First-principles data

With PBEsol, we obtain for beta-GaN (under biaxial strain of +1.2% in the (110) plane) an E_strained − E_unstrained of 3.980 meV per atom and an average in-plane stress (tensile positive) of 4.757 GPa.
Calculations on ReMoO5 [Cc] (+2% biaxial strain in the (100) plane) with MACE-MPA-0 (machine-learned potential) yield an E_strained − E_unstrained of 6.641 meV per atom and an average in-plane stress (tensile positive) of 4.149 GPa.
With PBE+D4, we obtain for gray As [R-3m] (-1.2% [1-100] uniaxial strain) an E_strained − E_unstrained of 0.988 meV per atom and an applied uniaxial stress (σ > 0 for tension) of -1.189 GPa.
With BLYP, we obtain for Mg2ZnO3 [P-3m1] (-2.4% uniaxial strain along [0001]) an E_strained − E_unstrained of 5.442 meV per atom and an applied uniaxial stress (σ > 0 for tension) of -6.897 GPa.
Calculations on hexagonal BaTiO3 (under biaxial strain of -3% in the (0001) plane) with MACE-MPA-0 (machine-learned potential) yield an E_strained − E_unstrained of 24.44 meV per atom and an average in-plane stress (tensile positive) of -10.15 GPa.
Calculations on O3-type NaCoO2 (+2% [1-100] uniaxial strain) with PET-MAD-S 1.6+D3(BJ) (machine-learned potential) yield an E_strained − E_unstrained of 3.201 meV per atom and an applied uniaxial stress (σ > 0 for tension) of 5.709 GPa.
With PBEsol, we obtain for vacancy-ordered double perovskite Rb2SnBr6 [Fm-3m] (under biaxial strain of -0.75% in the (001) plane) an E_strained − E_unstrained of 0.268 meV per atom and an average in-plane stress (tensile positive) of -0.148 GPa.
Calculations on ordered Sn0.25Si0.75C [P-43m] (-0.5% [111] uniaxial strain) with PBEsol yield an E_strained − E_unstrained of 0.407 meV per atom and an applied uniaxial stress (σ > 0 for tension) of -2.171 GPa.